crystal	symmetry	functional	result
Y3NbO7	C2221	DFT-r2SCAN	avg. Bader vol. (Y) 12.5 Å3; avg. Bader vol. (Nb) 8.8 Å3; avg. Bader vol. (O) 14.3 Å3
NbVSnC	No. 164	DFT-r2SCAN	avg. Bader vol. (Nb) 13.7 Å3; avg. Bader vol. (V) 9.8 Å3; avg. Bader vol. (Sn) 23.8 Å3; avg. Bader vol. (C) 11.6 Å3
SrRu2Ge2	No. 70	DFT-r2SCAN	avg. Bader vol. (Sr) 19.3 Å3; avg. Bader vol. (Ru) 21.9 Å3; avg. Bader vol. (Ge) 19.7 Å3
Pd3Au4In	No. 71	DFT-r2SCAN	avg. Bader vol. (Pd) 16.1 Å3; avg. Bader vol. (Au) 17.8 Å3; avg. Bader vol. (In) 14.6 Å3
Na8P2S	No. 12	DFT-r2SCAN	avg. Bader vol. (Na) 11.0 Å3; avg. Bader vol. (P) 56.0 Å3; avg. Bader vol. (S) 48.9 Å3
CaMg2Au4	No. 139	DFT-r2SCAN	avg. Bader vol. (Ca) 13.3 Å3; avg. Bader vol. (Mg) 6.0 Å3; avg. Bader vol. (Au) 27.9 Å3
MnSn3Se4	No. 65	r2SCAN+rVV10	avg. Bader vol. (Mn) 13.8 Å3; avg. Bader vol. (Sn) 22.9 Å3; avg. Bader vol. (Se) 29.5 Å3
ScNiRhCu	No. 47	DFT-r2SCAN	avg. Bader vol. (Sc) 9.4 Å3; avg. Bader vol. (Ni) 13.7 Å3; avg. Bader vol. (Rh) 18.0 Å3; avg. Bader vol. (Cu) 13.1 Å3
Co4Rh5	No. 139	DFT-r2SCAN	avg. Bader vol. (Co) 10.8 Å3; avg. Bader vol. (Rh) 14.5 Å3
C12H13N3O	No. 2	r2SCAN+rVV10	avg. Bader vol. (C) 9.0 Å3; avg. Bader vol. (H) 6.3 Å3; avg. Bader vol. (O) 18.8 Å3; avg. Bader vol. (N) 13.9 Å3
TiV2Rh9	No. 123	DFT-r2SCAN	avg. Bader vol. (Ti) 8.9 Å3; avg. Bader vol. (V) 9.1 Å3; avg. Bader vol. (Rh) 15.1 Å3
Nb6PdPt	No. 200	DFT-r2SCAN	avg. Bader vol. (Nb) 15.8 Å3; avg. Bader vol. (Pd) 20.6 Å3; avg. Bader vol. (Pt) 23.2 Å3
Ba5Nb2O10	Cmc21	DFT-r2SCAN	avg. Bader vol. (Ba) 24.2 Å3; avg. Bader vol. (Nb) 9.0 Å3; avg. Bader vol. (O) 15.3 Å3
Ra2MgAs2	Ibam	r2SCAN+rVV10	avg. Bader vol. (Ra) 34.8 Å3; avg. Bader vol. (Mg) 6.8 Å3; avg. Bader vol. (As) 46.3 Å3
Sr2ZnSn3	No. 194	DFT-r2SCAN	avg. Bader vol. (Sr) 21.4 Å3; avg. Bader vol. (Zn) 22.7 Å3; avg. Bader vol. (Sn) 39.1 Å3
MgAu5Ge	P4/mmm	DFT-r2SCAN	avg. Bader vol. (Mg) 5.7 Å3; avg. Bader vol. (Au) 21.7 Å3; avg. Bader vol. (Ge) 13.9 Å3